Calculated properties

compound; symmetry; theory; enthalpy of formation [eV/atom]
Zn3AuCa2; #8; r²SCAN; -0.48
ZrNbO4; C2/m; r2SCAN+rVV10; -3.19
AlNiTeO6; #102; r2SCAN+U; -1.74
ZnSc2Si2; #12; r²SCAN; -0.67
CuBe2GaTe4; I-42m; r2SCAN+rVV10; -0.37
Nb3GaSi; Cmmm; r²SCAN; -0.61
CdBiP; C2; r2SCAN+rVV10; 0.02
Mo3Sb2O12; #14; HSE06; -1.70
MnCoLiO4; #74; r²SCAN; -1.92
IrCaF6; #148; r²SCAN; -2.64
Ag2CdSnSeS3; Cm; r2SCAN+rVV10; -0.42
IrBa3O5; #71; r²SCAN; -2.27
PbSi3Te4; #221; r2SCAN+rVV10; 0.18
ErRh2CuB; P4/mmm; r²SCAN; -0.66
CuCoY; #74; r²SCAN; -0.10
AlKSb4; #62; r2SCAN+rVV10; -0.30